an extra Ru atom in amorphous TiO2 (charge 0, mean over cells' lowest sites) was studied in r²SCAN+rVV10 on r²SCAN geometries (remark: not checked against measurements; a learned potential made the glass), where its solution energy with respect to elemental bulk Ru equals 2.00 eV and its solution energy relative to a free Ru atom equals -4.67 eV.

One He atom in AlN in the amorphous state (at the minimum-energy site of one simulation cell, centre 2.47 Å from the closest atom of the guest-free glass, closest contact He···Al = 2.49 Å) was studied in r²SCAN on r²SCAN+rVV10 geometries (remark: not checked against measurements; a learned potential made the glass), where its solution energy E_sol (gas-phase reference, negative = bound) equals 0.31 eV.

Within rev-vdW-DF2 on r²SCAN+rVV10 geometries, one CO molecule in a-SiBCN containing 8 at.% H (Si28B24N54C8H10 cell) (at the minimum-energy site of one simulation cell, centre 2.75 Å from the closest atom of the guest-free glass, closest contact C···Si = 2.05 Å) (remark: not checked against measurements; the glass is a bond-switching model; bonds of the glass change; for the intact gas, which may also react with the glass; counted from a lower form of the glass) is found to have a solution energy E_sol (gas-phase reference, negative = bound) of -0.62 eV.

Within rev-vdW-DF2 on r²SCAN+rVV10 geometries, one NH3 molecule in organosilicate glass (SiCOH) with two methyl groups to three Si (modelled as Si27C18O45H54) (at one cell's lowest site, centred 2.44 Å from the nearest atom of the undisturbed glass, closest contact H to H 2.39 Å) (remark: not checked against measurements; the glass is a bond-switching model) is found to have a solution energy E_sol (gas-phase reference, negative = bound) of -0.32 eV.

Mo on Ru's site in Ru in P63/mmc was studied in RPBE on r²SCAN geometries (remark: not checked against measurements), where its Mo defect formation energy (reference: elemental bulk Mo) equals -0.24 eV.

Within r²SCAN+rVV10, one H2 molecule in Si22C22O33H66 supercell representing low-k OSG (SiCOH) with one terminal methyl per Si (min.-energy site, 1 cell, d(center–nearest atom) = 2.7 Å in pristine glass, min. contact d(H···H) = 2.54 Å) (remark: not checked against measurements; the glass is a bond-switching model) is found to have a solution energy E_sol (gas-phase reference, negative = bound) of -0.09 eV and a zero-point correction to the dissolution energy of 0.05 eV.

One Ar atom in ZrO2 in the amorphous state (at the minimum-energy site of one simulation cell, centre 1.65 Å from the closest atom of the guest-free glass, closest contact Ar···O = 2.69 Å) was studied in PBE0-D3(BJ) on r²SCAN+rVV10 geometries (remark: not checked against measurements; a learned potential made the glass; bonds of the glass change), where its solution energy E_sol (gas-phase reference, negative = bound) equals 1.96 eV.

Within DFT-r2SCAN, an extra Ir atom in amorphous Ru50Zr50 (relaxed from the largest voids, mean over sites) (remark: not checked against measurements; a learned potential made the glass) is found to have a solution energy with respect to elemental bulk Ir of -0.90 eV and an insertion energy at the transition state of the easiest hop, with respect to bulk Ir of 0.21 eV.

Within DD-PBE0 on r²SCAN geometries, an extra Cu atom in methyl-doped organosilicate glass (SiCOH) at one CH3 to three Si (net charge 0, mean of per-cell minimum-energy sites) (remark: not checked against measurements; the glass is a bond-switching model) is found to have a solution energy relative to a free Cu atom of 0.27 eV.

One H2O molecule in HfSiO4 in the amorphous state (at the minimum-energy site of one simulation cell, centre 2.5 Å from the closest atom of the guest-free glass, closest contact H···O = 1.63 Å) was studied in PBE0-D3(BJ) on r²SCAN+rVV10 geometries (remark: not checked against measurements; a learned potential made the glass; for the intact gas, which may also react with the glass), where its solution energy E_sol (gas-phase reference, negative = bound) equals -1.18 eV.

Ru on Ti's site in Ti2N in P42/mnm was studied in RPBE on r²SCAN geometries (remark: not checked against measurements), where its E_sol(Ru), μ_Ru = E_bulk(Ru), μ_Ti = E_bulk(Ti) equals 1.84 eV.

Within PBEsol on rescaled r²SCAN geometries, F bound to the Si vacancy in TiSi2 in Cmcm (energetically preferred Si site, F adjacent to 3 Ti and 3 Si, includes forming the vacancy, F2 gas as the fluorine source, removed atom going to pure silicon) (remark: not checked against measurements) is found to have a solution energy E_sol excluding zero-point energy of -0.77 eV and a solution energy E_sol with r²SCAN ZPE of -0.74 eV.